Calculated properties

Formula	Symmetry	Theory	Result
Fr2NaAcBr6	Fm-3m	r2SCAN+SOC	spin splitting of the valence band 0.00 meV; linear spin-splitting coefficient for holes 0.00 eV Å; conduction-electron spin splitting 0.00 meV; SOC-induced spin-splitting parameter α (conduction band) 0.00 eV Å
trigonal BaAgAlF6	P312	r2SCAN+SOC	spin splitting of the valence band 0.00 meV; conduction-electron spin splitting 0.00 meV
monoclinic RaMoN3	C2/m	r2SCAN+SOC	spin splitting of the valence band 0.00 meV; linear spin-splitting coefficient for holes 0.00 eV Å; conduction-electron spin splitting 0.00 meV; SOC-induced spin-splitting parameter α (conduction band) 0.00 eV Å
orthorhombic rubidium arsenate (Rb3AsO4)	Pnma	r2SCAN+SOC	spin splitting of the valence band 0.00 meV; linear spin-splitting coefficient for holes 0.00 eV Å; conduction-electron spin splitting 0.00 meV; SOC-induced spin-splitting parameter α (conduction band) 0.00 eV Å
ReGaSi	P4/nmm	r2SCAN+SOC	spin splitting of the valence band 0.00 meV; linear spin-splitting coefficient for holes 0.00 eV Å; conduction-electron spin splitting 0.00 meV; SOC-induced spin-splitting parameter α (conduction band) 0.00 eV Å
tetragonal FrPbI2Br	P4/mmm	r2SCAN+SOC	spin splitting of the valence band 0.00 meV; linear spin-splitting coefficient for holes 0.00 eV Å; spin-orbit split-off energy of the conduction band 1.64 eV; conduction-electron spin splitting 0.00 meV; SOC-induced spin-splitting parameter α (conduction band) 0.00 eV Å
orthorhombic NaC3O3	Fddd	r2SCAN+SOC	spin splitting of the valence band 0.00 meV; linear spin-splitting coefficient for holes 0.00 eV Å; conduction-electron spin splitting 0.00 meV; SOC-induced spin-splitting parameter α (conduction band) 0.00 eV Å
monoclinic silver metaborate (AgBO2)	Cc	r2SCAN+SOC	spin splitting of the valence band 5 meV; linear spin-splitting coefficient for holes 0.06 eV Å; conduction-electron spin splitting 0.00 meV
monoclinic AlIrBr6	C2	r2SCAN+SOC	spin splitting of the valence band 5 meV; linear spin-splitting coefficient for holes 0.10 eV Å; conduction-electron spin splitting 0.00 meV
AsOBr	C2	r2SCAN+SOC	spin splitting of the valence band 12 meV; linear spin-splitting coefficient for holes 0.11 eV Å; conduction-electron spin splitting 10 meV; SOC-induced spin-splitting parameter α (conduction band) 0.14 eV Å
monoclinic YSbSe3	P21/m	r2SCAN+SOC	spin splitting of the valence band 0.00 meV; linear spin-splitting coefficient for holes 0.00 eV Å; conduction-electron spin splitting 0.00 meV; SOC-induced spin-splitting parameter α (conduction band) 0.00 eV Å
Rb3CeY3Se8	R-3m	r2SCAN+SOC	spin splitting of the valence band 0.00 meV; linear spin-splitting coefficient for holes 0.00 eV Å; conduction-electron spin splitting 0.00 meV; SOC-induced spin-splitting parameter α (conduction band) 0.00 eV Å